Simulation summary

Cu3NiRhTa (R3m)
functional: rMS-RPBEl
D(E) averaged from about 0.4 eV below to about 0.4 eV above E_F: 0.611 states/eV per atom
ΔE_mix vs. F-43m TaRhNi4 and F-43m TaRhCu4: 15.48 meV per atom

Pd7In (Fm-3m), Ag substituting for In, 1 in 4
functional: r2SCAN
D(E) averaged from about 0.4 eV below to about 0.4 eV above E_F: 1.183 states/eV per atom